* CsRbNpBr6 [P-31c]: r²SCAN+rVV10 formation energy -1.83 eV per atom